1. calcium chloride (CaCl2) (#225), (001) biaxial strain, ε = +2%: DFT-PBEsol lowest optical phonon frequency at Γ (imaginary shown as negative) 142.6 cm-1, ε_∞ (isotropic average) 3.173, long-wavelength index of refraction (isotropic average) 1.781, optical birefringence (extraordinary minus ordinary) -0.003 [experiment: unstrained CaCl2 (hydrophilite, Pnnm): refractive index 1.605 (at 589 nm)]
2. Pb2Cs2F3I3 (#25): PET-MAD-S 1.6 (machine-learned potential) lowest optical phonon frequency at Γ (imaginary shown as negative) -77.87 cm-1
3. Hf4S7Se (#160): MACE-MPA-0 (machine-learned potential) lowest optical phonon frequency at Γ (imaginary shown as negative) 45.14 cm-1
4. InH2Cl (#191): PET-OMAD-S (machine-learned potential) lowest optical phonon frequency at Γ (imaginary shown as negative) -51.25 cm-1
5. Mg2TeS (P-4m2): PET-OMAD-S (machine-learned potential) lowest optical phonon frequency at Γ (imaginary shown as negative) 80.01 cm-1
6. AgLi2 (#191), in the Li2Pd lattice: DFT-PBE lowest optical phonon frequency at Γ (imaginary shown as negative) -93.26 cm-1
7. TiPbN2 (#156): PBE+D3(BJ) lowest optical phonon frequency at Γ (imaginary shown as negative) 82.17 cm-1
8. Zn3HgSe4 (#8): Stillinger-Weber (force field) lowest optical phonon frequency at Γ (imaginary shown as negative) 60.52 cm-1
9. Zn2SeTe (#160): PET-MAD-S 1.6 (machine-learned potential) lowest optical phonon frequency at Γ (imaginary shown as negative) 52.32 cm-1
10. SrHF (F-43m): DFT (LDA) lowest optical phonon frequency at Γ (imaginary shown as negative) 236.0 cm-1, ε_∞ (isotropic average) 2.887, long-wavelength index of refraction (isotropic average) 1.699, optical birefringence (extraordinary minus ordinary) 0.000
11. CuMgO2 (#187): PET-OMat-S (machine-learned potential) lowest optical phonon frequency at Γ (imaginary shown as negative) 183.8 cm-1
12. tausonite (strontium titanium oxide), biaxially strained by +1.5% in the (001) plane, cell otherwise fixed: DFT-PBEsol lowest optical phonon frequency at Γ (imaginary shown as negative) -162.8 cm-1, ε_∞ (isotropic average) 6.415, long-wavelength index of refraction (isotropic average) 2.533, optical birefringence (extraordinary minus ordinary) 0.017 [experiment: unstrained SrTiO3 (Pm-3m): electronic permittivity 6.1 (refractive index squared), refractive index 2.409 (single crystal, at 589 nm); unstrained SrTiO3 (phase not stated): size of the birefringence 0.001 (single crystal, 99% 18O-substituted, ferroelectric, approximate low-temperature maximum, zero field, rotating analyzer)]
13. MoTi (#65), +1% uniaxial deformation along [010], cell otherwise fixed: DFT (LDA) lowest optical phonon frequency at Γ (imaginary shown as negative) 181.8 cm-1
14. TiSiN2O (#9), uniaxially strained by -1% along [001]: SevenNet-0 (machine-learned potential) lowest optical phonon frequency at Γ (imaginary shown as negative) 137.2 cm-1
15. WMoSe4 (P-6m2), +3% biaxial strain in the (0001) plane: vdW-DF-cx lowest optical phonon frequency at Γ (imaginary shown as negative) 25.11 cm-1
16. SnBiF (P-6m2): WC lowest optical phonon frequency at Γ (imaginary shown as negative) -77.48 cm-1
17. Ru2WTi (#123): MACE-MPA-0 (machine-learned potential) lowest optical phonon frequency at Γ (imaginary shown as negative) 98.92 cm-1
18. WTaS4, 2D form: DFT-PBE lowest optical phonon frequency at Γ (imaginary shown as negative) 115.3 cm-1
19. Hf2PbSnO6 (#38): SevenNet-l3i5 (machine-learned potential) lowest optical phonon frequency at Γ (imaginary shown as negative) -103.8 cm-1
20. carbon (C), 2D form, +1% in-plane uniaxial strain perpendicular to the shortest lattice vector: DFT-PBEsol lowest optical phonon frequency at Γ (imaginary shown as negative) 875.5 cm-1
21. WMoTe4, sheet, -2% biaxial strain in its plane: DFT-PBEsol lowest optical phonon frequency at Γ (imaginary shown as negative) 78.05 cm-1
22. AlInN2 (#156), +2% uniaxial deformation along [0001], cell otherwise fixed: PET-OMat-S (machine-learned potential) lowest optical phonon frequency at Γ (imaginary shown as negative) 146.3 cm-1
23. Zr2CaBaO6 (#225): DFT-PBEsol lowest optical phonon frequency at Γ (imaginary shown as negative) -195.5 cm-1
24. Al2B3Sb5 (R3m): PET-OMat-S (machine-learned potential) lowest optical phonon frequency at Γ (imaginary shown as negative) 36.49 cm-1
25. β-indium monoselenide: PBEsol+D3(BJ) lowest optical phonon frequency at Γ (imaginary shown as negative) 21.79 cm-1
26. Co2OS (P-6m2), at 10 GPa: DFT-PBEsol lowest optical phonon frequency at Γ (imaginary shown as negative) 170.3 cm-1
27. K2HgO2 (I4/mmm), +1% uniaxial strain along [110], other dimensions held: DFT-PBEsol lowest optical phonon frequency at Γ (imaginary shown as negative) 80.22 cm-1, ε_∞ (isotropic average) 3.147, long-wavelength index of refraction (isotropic average) 1.774
28. Al3PAs2 (#44), at p = 1.5 GPa: DFT-PBE lowest optical phonon frequency at Γ (imaginary shown as negative) 93.83 cm-1
29. Bi2LaLi3 (#164): r2SCAN+D3(BJ)-ATM lowest optical phonon frequency at Γ (imaginary shown as negative) 64.82 cm-1
30. Al2NiRu (#123), uniaxially strained by -0.8% along [001]: DFT-PBE lowest optical phonon frequency at Γ (imaginary shown as negative) 159.2 cm-1
31. MgCdS2 (R3m), +1.5% biaxial strain in the (10-10) plane: DFT-PBEsol lowest optical phonon frequency at Γ (imaginary shown as negative) 59.40 cm-1, ε_∞ (isotropic average) 5.078, long-wavelength index of refraction (isotropic average) 2.253
32. Ir2ThSi2 (#129): DFT-r2SCAN lowest optical phonon frequency at Γ (imaginary shown as negative) 77.84 cm-1